Relaxed structures from a DFT study of Mg on B's site next to Mg on B's site in BN (P63/mmc); at the measured lattice

They can include metastable forms, forms that only their symmetry keeps from distorting, and reference structures, such as a clean host or a free molecule. Many lattices were held, and may come from another functional. Learned potentials proposed many of the starting structures, and made any amorphous part.

A supercell with the defect (82 B, 2 Mg and 84 N atoms, charge -1, net moment 1 μB), relaxed in HSE06:
168
Lattice="-8.764 6.5056 -6.661 -8.764 6.5056 6.661 8.764 6.5056 -6.661" pbc="T T T"
N 0.096 11.574 -11.396
Mg -1.552 12.183 -10.584
B 3.752 9.4 -8.354
B -6.266 9.398 -8.318
B -3.767 9.395 -8.292
B -1.253 9.394 -8.27
B 1.253 9.397 -8.305
N -5.013 10.122 -8.304
N -2.51 10.121 -8.258
N -0.004 10.121 -8.26
N 2.5 10.123 -8.325
B -5.02 11.567 -8.305
B 0.013 11.56 -8.262
N -6.264 12.292 -8.321
N -3.761 12.292 -8.272
N -1.263 12.287 -8.331
B -6.264 13.739 -8.328
B -3.762 13.746 -8.276
B -1.253 13.763 -8.26
N -5.011 14.461 -8.312
B -5.011 15.908 -8.326
N -6.263 16.629 -8.334
B -2.526 11.559 -8.222
N -2.51 14.463 -8.233
Mg 6.516 7.691 -5.907
N 4.764 7.125 -5.47
B 4.812 5.734 -5.294
B 3.679 7.925 -5.173
N 3.74 9.402 -5.109
B -10.024 10.222 -5.079
B -7.52 14.517 -5.054
N -7.509 15.944 -5.073
B -6.268 16.675 -5.051
N 3.599 5.013 -5.021
N -6.238 5.106 -5.038
N -3.768 5.091 -5.027
N -1.299 5.075 -4.964
B -5.01 5.825 -5.038
B -2.532 5.811 -4.997
B 2.402 5.783 -4.961
N 2.406 7.23 -4.959
N -5.003 7.274 -5.032
N -2.529 7.257 -4.999
B -6.248 8.008 -4.994
B -3.767 7.99 -5.016
B -1.286 7.975 -4.972
N -3.763 9.437 -5.012
N -1.274 9.421 -4.982
N 1.223 9.412 -4.977
N -8.727 9.522 -5.016
N -6.249 9.462 -5.017
B -2.517 10.149 -4.997
B -0.017 10.133 -4.975
B 2.501 10.118 -5.012
B -7.494 10.212 -5.034
B -5.009 10.17 -5.019
N -5.012 11.615 -5.026
N -2.521 11.594 -5.005
N -0.026 11.578 -4.977
N -10.012 11.668 -5.002
N -7.507 11.655 -5.044
B -3.768 12.326 -5.011
B -1.271 12.305 -4.977
B -8.77 12.377 -5.014
B -6.261 12.353 -5.038
N -1.283 13.748 -4.965
N -8.779 13.816 -5.017
N -6.265 13.79 -5.045
N -3.772 13.768 -5.012
B -10.047 14.538 -5.02
B -5.02 14.503 -5.033
B -2.527 14.482 -4.992
N -5.017 15.942 -5.041
N -10.055 15.978 -5.041
B -8.758 16.7 -4.972
N 1.162 5.057 -4.918
B -7.5 5.818 -4.88
B -0.06 5.798 -4.938
N -0.057 7.244 -4.942
N -7.469 7.292 -4.889
B 1.195 7.963 -4.948
B -8.676 8.099 -4.73
N -9.838 7.494 -4.299
B -2.507 2.909 -1.652
B -0.002 2.899 -1.675
N -3.759 3.617 -1.695
N -1.254 3.618 -1.69
N 1.248 3.618 -1.667
B -3.76 5.064 -1.672
B -1.256 5.067 -1.678
B 1.247 5.065 -1.667
N -2.508 5.786 -1.676
N -0.004 5.787 -1.673
B -2.508 7.233 -1.67
B -0.004 7.234 -1.671
N -3.76 7.954 -1.667
N -1.256 7.954 -1.676
N 1.249 7.955 -1.671
B -3.76 9.4 -1.679
B -1.256 9.401 -1.681
B 1.249 9.401 -1.671
N -12.523 10.124 -1.65
N -5.012 10.122 -1.676
N -2.508 10.121 -1.705
N -0.003 10.123 -1.681
B -15.026 11.567 -1.667
B -12.523 11.569 -1.662
B -5.013 11.567 -1.701
B -2.51 11.564 -1.695
B 0 11.565 -1.682
N -13.775 12.292 -1.664
N -11.271 12.292 -1.651
N -6.264 12.292 -1.689
N -3.76 12.289 -1.738
N -1.253 12.291 -1.717
B -13.776 13.735 -1.657
B -8.766 13.736 -1.651
B -6.264 13.737 -1.699
B -3.776 13.727 -1.671
B -1.24 13.726 -1.717
N -15.027 14.459 -1.657
N -7.516 14.46 -1.667
N -5.014 14.462 -1.733
B -6.262 5.062 -1.626
N -7.515 5.786 -1.57
N -5.012 5.786 -1.646
B -7.514 7.236 -1.555
B -5.012 7.232 -1.635
N -6.263 7.955 -1.595
B -11.272 9.405 -1.62
B -8.767 9.404 -1.569
B -6.263 9.401 -1.623
N -10.019 10.124 -1.607
N -7.514 10.125 -1.606
B -10.019 11.569 -1.641
B -7.515 11.57 -1.648
N -8.767 12.292 -1.644
B -11.272 13.736 -1.647
N -12.524 14.459 -1.646
N -10.02 14.46 -1.633
N -2.5 14.454 -1.585
N -8.764 7.958 -1.503
N -2.703 11.556 1.304
N -2.467 3.034 1.396
B -3.733 3.634 1.536
B -2.598 10.167 1.478
N -3.836 9.392 1.591
B -12.539 10.154 1.642
N -6.285 5.065 1.686
N -3.777 5.102 1.661
B -7.534 5.782 1.699
B -5.031 5.794 1.688
B -2.524 5.839 1.658
N -7.555 7.224 1.716
N -5.053 7.236 1.701
N -2.532 7.283 1.653
B -6.308 7.944 1.714
B -8.798 7.957 1.709
B -3.804 7.969 1.653
N -11.297 9.418 1.673
N -8.817 9.399 1.72
N -6.339 9.378 1.723
B -10.054 10.136 1.697
B -7.574 10.12 1.731
B -5.096 10.099 1.654
N -7.515 5.785 4.989
B -7.51 7.227 4.995
N -8.766 7.954 4.981
